First-principles data

Calculations on Be3HgSe3Te (space group P3m1) with mTASK yield a near-Fermi-level density of states (DOS, window half-width ≈ 0.2 eV) of 0.333 states/eV per atom.
Calculations on ZnZr2N (space group P63/mmc) with HSE06 yield a near-Fermi-level density of states (DOS, window half-width ≈ 0.2 eV) of 0.315 states/eV per atom.
Calculations on Ga2In2NSb3 (space group P3m1) with MVS yield a near-Fermi-level density of states (DOS, window half-width ≈ 0.2 eV) of 0.108 states/eV per atom.
With r2SCAN, we obtain for HfZrAu8 (space group P4/m) (remark: doubtful) a near-Fermi-level density of states (DOS, window half-width ≈ 0.2 eV) of 0.329 states/eV per atom.
Calculations on NiPtB2 (space group Pmn21) with vdW-DF3-opt1 yield a near-Fermi-level density of states (DOS, window half-width ≈ 0.2 eV) of 0.368 states/eV per atom.
Calculations on Mo3Ni2 (space group C2/m) with LDA yield a near-Fermi-level density of states (DOS, window half-width ≈ 0.2 eV) of 0.514 states/eV per atom.
Calculations on Ba4PN (space group P2/m) with BEEF-vdW yield a near-Fermi-level density of states (DOS, window half-width ≈ 0.2 eV) of 0.565 states/eV per atom.
Calculations on Mn3BeTe4 (space group P3m1) with PBEsol+SOC (remark: not the ground state) yield a near-Fermi-level density of states (DOS, window half-width ≈ 0.2 eV) of 0.579 states/eV per atom, a largest local magnetic moment (spin contribution) of 4.297 Bohr magnetons and a maximum magnitude of the site-projected orbital moment of 0.029 Bohr magnetons.
Calculations on NbVAl6 (space group P4/mmm) with r2SCAN yield a near-Fermi-level density of states (DOS, window half-width ≈ 0.2 eV) of 0.171 states/eV per atom.
With LDA, we obtain for YNiGa2 (space group R-3m) a near-Fermi-level density of states (DOS, window half-width ≈ 0.2 eV) of 0.550 states/eV per atom and a mean Fermi speed of 4.488 10⁵ m/s.
Calculations on MgVGe (space group P4/nmm) (at 2 GPa) with r2SCAN yield a near-Fermi-level density of states (DOS, window half-width ≈ 0.2 eV) of 0.517 states/eV per atom.
With r2SCAN, we obtain for Pd3CuW2 (space group Pmm2) a near-Fermi-level density of states (DOS, window half-width ≈ 0.2 eV) of 0.530 states/eV per atom.
Calculations on Al2MgBaSi (space group Imm2) with SCAN yield a near-Fermi-level density of states (DOS, window half-width ≈ 0.2 eV) of 0.259 states/eV per atom.
Calculations on GaCuSc2 (space group P4/mmm) with r2SCAN yield a near-Fermi-level density of states (DOS, window half-width ≈ 0.2 eV) of 0.718 states/eV per atom, a Drude plasma energy ħω_p averaged over directions of 4.529 eV, an ωp (basal plane) of 4.493 eV, an unscreened plasma frequency along c of 4.600 eV, an orientation-averaged ρλ product of 11.58 10⁻¹⁶ Ω m² and a product of resistivity and electron mean free path in the ab plane of 11.68 10⁻¹⁶ Ω m².
With rMS-RPBEl, we obtain for Ag5Cu3 (space group P4/mmm) (+1.5% uniaxial strain along [110]) a near-Fermi-level density of states (DOS, window half-width ≈ 0.2 eV) of 0.280 states/eV per atom.
Calculations on Zn3Ba (space group P4/mmm) with HSE06 yield a near-Fermi-level density of states (DOS, window half-width ≈ 0.2 eV) of 0.549 states/eV per atom.
With PBEsol, we obtain for NbV2SiC4 (space group P3m1) a near-Fermi-level density of states (DOS, window half-width ≈ 0.2 eV) of 0.609 states/eV per atom, a modulus of rigidity (Hill average) of 77.76 GPa, a Hill Young's modulus EH of 207.9 GPa, a stiffness matrix element C11 of 336.1 GPa, a stiffness matrix element C12 of 148.4 GPa and a stiffness matrix element C13 of 149.1 GPa.
With LDA, we obtain for InRh2Ti (space group Fm-3m) (on the lattice of MgRh2In) a near-Fermi-level density of states (DOS, window half-width ≈ 0.2 eV) of 0.927 states/eV per atom and a mean Fermi speed of 2.419 10⁵ m/s.
With PBEsol, we obtain for Al3PtSr (space group I4mm) a near-Fermi-level density of states (DOS, window half-width ≈ 0.2 eV) of 0.458 states/eV per atom, a modulus of rigidity (Hill average) of 37.52 GPa, a Hill Young's modulus EH of 97.43 GPa, a stiffness matrix element C11 of 125.3 GPa, a stiffness matrix element C12 of 38.57 GPa and a stiffness matrix element C13 of 67.92 GPa.
With PBEsol, we obtain for VPbO2 (space group R-3m) (+2% uniaxial strain along [1-100]) a near-Fermi-level density of states (DOS, window half-width ≈ 0.2 eV) of 0.868 states/eV per atom, a mean Fermi speed of 2.305 10⁵ m/s, a spin polarisation near the Fermi level of 89.10 %, a largest local magnetic moment (spin contribution) of 1.475 Bohr magnetons and a uniaxial stress (+ tensile, − compressive) of 0.041 GPa.
Calculations on PtPd (space group C2/m) with rVV10 yield a near-Fermi-level density of states (DOS, window half-width ≈ 0.2 eV) of 2.102 states/eV per atom and a mean Fermi speed of 2.681 10⁵ m/s.
With PBEsol, we obtain for Hf3Ru2Co (space group P4/mmm) a near-Fermi-level density of states (DOS, window half-width ≈ 0.2 eV) of 0.552 states/eV per atom, a modulus of rigidity (Hill average) of 86.92 GPa, a Hill Young's modulus EH of 227.8 GPa, a stiffness matrix element C11 of 353.4 GPa, a stiffness matrix element C12 of 129.2 GPa and a stiffness matrix element C13 of 124.0 GPa.
In experiments on unstrained RuSrO3 (perovskite, Pnma), the ordered moment is 1.4 μB (for Ru, neutron diffraction). With LDA, we obtain for tetragonal RuSrO3 (space group I4/mcm) (-0.5% biaxial strain in the (110) plane) a near-Fermi-level density of states (DOS, window half-width ≈ 0.2 eV) of 0.699 states/eV per atom, a spin polarisation near the Fermi level of -9.81 % and a largest local magnetic moment (spin contribution) of 0.874 Bohr magnetons.
Calculations on 3R-NbSe2 (space group R3m) with optB88-vdW yield a near-Fermi-level density of states (DOS, window half-width ≈ 0.2 eV) of 1.000 states/eV per atom and a mean Fermi speed of 2.177 10⁵ m/s.